formula & space group & functional & result \\
\hline
SrFeF$_{4}$ & C2/c & r2SCAN+U & elastic constant (C46) -2.0 GPa \\
BaAgAu$_{4}$In$_{2}$ & R$\bar{3}$m & r2SCAN meta-GGA & elastic constant (C11) 106 GPa; elastic constant (C12) 64.8 GPa; elastic constant (C13) 47.2 GPa; elastic constant (C33) 79.6 GPa; elastic constant (C44) 15.0 GPa; elastic constant (C14) -15.3 GPa \\
La3Ag2Al4 & C2/m & r2SCAN meta-GGA & elastic constant (C11) 113 GPa; elastic constant (C12) 43.1 GPa; elastic constant (C13) 30.5 GPa; elastic constant (C22) 129 GPa; elastic constant (C23) 40.7 GPa; elastic constant (C33) 109 GPa \\
Ti$_{5}$Rh$_{4}$In & P4/mmm & r2SCAN meta-GGA & elastic constant (C11) 272 GPa; elastic constant (C12) 74.3 GPa; elastic constant (C13) 130 GPa; elastic constant (C33) 222 GPa; elastic constant (C44) 66.8 GPa; elastic constant (C66) 48.1 GPa \\
BaZnTiSe4 & P4/nbm & r2SCAN+rVV10 & elastic constant (C11) 55.2 GPa; elastic constant (C12) 17.1 GPa; elastic constant (C13) 17.3 GPa; elastic constant (C33) 73.4 GPa; elastic constant (C44) 16.4 GPa; elastic constant (C66) 13.1 GPa \\
Ba$_{6}$PdPt$_{2}$Au & R3 & r2SCAN meta-GGA & elastic constant (C15) -0.7 GPa \\
C$_{9}$H$_{6}$O$_{8}$Pb$_{2}$ & P$\bar{1}$ & r2SCAN+rVV10 & elastic constant (C11) 37.1 GPa; elastic constant (C12) 23.0 GPa; elastic constant (C13) 17.4 GPa; elastic constant (C22) 64.9 GPa; elastic constant (C23) 25.0 GPa; elastic constant (C33) 73.5 GPa \\
BaAg2SiTe2Se2 & C2 & r2SCAN+rVV10 & elastic constant (C44) 19.2 GPa; elastic constant (C55) 12.3 GPa; elastic constant (C66) 7.9 GPa; elastic constant (C15) -11.8 GPa; elastic constant (C25) -3.8 GPa; elastic constant (C35) -7.2 GPa \\
Pd$_{2}$AgAu$_{3}$ & Fddd & r2SCAN meta-GGA & elastic constant (C44) 54.6 GPa; elastic constant (C55) 22.6 GPa; elastic constant (C66) 54.4 GPa \\
Sc$_{2}$ZnN & Cmcm & r2SCAN meta-GGA & elastic constant (C11) 231 GPa; elastic constant (C12) 53.0 GPa; elastic constant (C13) 57.9 GPa; elastic constant (C22) 211 GPa; elastic constant (C23) 52.8 GPa; elastic constant (C33) 267 GPa \\
LaZr$_{2}$Ag & P4mm & r2SCAN meta-GGA & elastic constant (C11) 116 GPa; elastic constant (C12) 26.8 GPa; elastic constant (C13) 61.6 GPa; elastic constant (C33) 101 GPa; elastic constant (C44) 40.9 GPa; elastic constant (C66) 27.0 GPa \\
D023 MgAg$_{3}$ & - & r2SCAN meta-GGA & elastic constant (C11) 110 GPa; elastic constant (C12) 75.1 GPa; elastic constant (C13) 79.0 GPa; elastic constant (C33) 112 GPa; elastic constant (C44) 55.2 GPa; elastic constant (C66) 46.6 GPa \\